amorphous TiO$_2$ with 4.1 OH/nm², reaction O-H* + HfCp(OMe)3 → O-Hf(OMe)3* + CpH (HfCp(OMe)3 = (cyclopentadienyl)trimethoxohafnium), A = 1.46 nm² per cell
functional: rev-vdW-DF2//r2SCAN+rVV10
remark: r2SCAN+rVV10 missed its lab check on barriers; a higher saddle may lie on the way; one patch of a glass that a learned potential made
transition-state energy relative to the adsorbed state: 0.90 eV
TS energy relative to separated reactants: -0.97 eV

V$_2$N in P$\bar{3}$1m, Cu$_{\mathrm{V}}$ center, rich conditions defined by equilibrium with the elemental solids or by vacancy formation energies falling to zero, other intermetallic or compound phases disregarded
functional: optB86b-vdW on r2SCAN geometries
remark: not checked against measurements
dissolution energy of Cu from bulk Cu (V-rich): 2.75 eV
dissolution energy of Cu from bulk Cu (N-rich): 1.11 eV